Computed values

Q: What does DFT (PBEsol) give for the band of the symmetric N-C stretch of CH3 bonded to N (mixed with the rock of CH3 bonded to N; Si-N stretch of N bonded to two C and Si; one mode per cell) at the reacting site after the step SiMe3(NMe2) → SiMe3* + NMe2* on bare Si(100), with buckled dimers (p(2×2)) (1.2 nm² cell) (remark: not checked against measurements; the product may have lower forms; rough, from few k-points)?
A: The total in-plane IR intensity per cell (both components added) is 120 km/mol.

Task: estimate the DFT (PBEsol) result for the band of the bend of OH bonded to Si (mixed with the Si-O stretch of OH bonded to Si; motion of the slab's own bonds; one mode per cell) at the reacting site after the step O-H* + (O)2HfCl2* → (O)3HfCl* + HCl (earlier: HfCl4 binds at O-H and loses Cl as HCl, then the grafted group loses Cl as HCl to another O-H) on amorphous SiO2 with 4.1 OH per nm² (1.5 nm² cell) (remark: not checked against measurements; one small patch, and a learned potential made the glass; the product may have lower forms; less sure, as it couples to atoms that were held; rough, from few k-points).
Answer: total in-plane IR intensity per cell (both components added) 270 km/mol